First-principles data

Crystal	Symmetry	Theory	Result
K2AuBi	No. 63	r2SCAN+rVV10	K/G 2.26; longitudinal sound velocity 2.25 km s⁻¹; transverse acoustic velocity 1.19 km s⁻¹; Debye sound velocity v_D 1.33 km s⁻¹; Debye temperature 122 K; amorphous limit of the lattice thermal conductivity 0.24 W/m·K
YAg4In	No. 216	r2SCAN	calculated E_gap 0.0 eV
SrY3In4	No. 123	r2SCAN	ε_2^inter(3 eV) 9.8; ε_2^inter(5 eV) 5.3
KLu(SeO4)2	No. 148	r2SCAN	hole effective mass in the ab plane 10 m_0; c-axis hole mass m_h,c 7.6 m_0